{"formula": "Rb2H2Te", "sg": "C2/c", "xc": "r2SCAN+rVV10", "average Bader volume of Rb [Å^3]": 31.9, "average Bader volume of H [Å^3]": 10.9, "average Bader volume of Te [Å^3]": 65.2}
{"formula": "Nb14VSn", "sg": "P4/mmm", "xc": "r²SCAN", "average Bader volume of Nb [Å^3]": 18.0, "average Bader volume of V [Å^3]": 13.9, "average Bader volume of Sn [Å^3]": 23.1}
{"formula": "Ca2Pd5P2", "sg": "No. 123", "xc": "r²SCAN", "average Bader volume of Ca [Å^3]": 12.0, "average Bader volume of Pd [Å^3]": 18.8, "average Bader volume of P [Å^3]": 16.1}
{"formula": "Ba2Ru3O8", "sg": "No. 12", "xc": "r²SCAN", "average Bader volume of Ba [Å^3]": 25.5, "average Bader volume of Ru [Å^3]": 11.7, "average Bader volume of O [Å^3]": 13.5}
{"formula": "ScMgZn2", "sg": "No. 225", "xc": "r²SCAN", "average Bader volume of Sc [Å^3]": 12.3, "average Bader volume of Mg [Å^3]": 6.2, "average Bader volume of Zn [Å^3]": 25.7}
{"formula": "Ti4Nb3Sn", "sg": "No. 123", "xc": "r²SCAN", "average Bader volume of Ti [Å^3]": 12.5, "average Bader volume of Nb [Å^3]": 22.1, "average Bader volume of Sn [Å^3]": 26.3}
{"formula": "BaCoGa2", "sg": "No. 63", "xc": "r²SCAN", "average Bader volume of Ba [Å^3]": 28.4, "average Bader volume of Co [Å^3]": 17.0, "average Bader volume of Ga [Å^3]": 22.7}
{"formula": "BaMg2N2", "sg": "No. 164", "xc": "r²SCAN", "average Bader volume of Ba [Å^3]": 23.8, "average Bader volume of Mg [Å^3]": 5.6, "average Bader volume of N [Å^3]": 21.7}
{"formula": "AgMn4Se8", "sg": "No. 216", "xc": "r²SCAN", "average Bader volume of Ag [Å^3]": 22.2, "average Bader volume of Mn [Å^3]": 10.8, "average Bader volume of Se [Å^3]": 28.3}
{"formula": "Sc6Co2Au", "sg": "Immm", "xc": "r²SCAN", "average Bader volume of Sc [Å^3]": 14.3, "average Bader volume of Co [Å^3]": 25.4, "average Bader volume of Au [Å^3]": 37.7}
{"formula": "LiVOF4", "sg": "No. 14", "xc": "r²SCAN", "average Bader volume of Li [Å^3]": 3.1, "average Bader volume of V [Å^3]": 6.3, "average Bader volume of O [Å^3]": 14.6, "average Bader volume of F [Å^3]": 13.6}
{"formula": "Pd4AuTe8", "sg": "No. 166", "xc": "r2SCAN+rVV10", "average Bader volume of Pd [Å^3]": 17.9, "average Bader volume of Au [Å^3]": 22.2, "average Bader volume of Te [Å^3]": 31.4}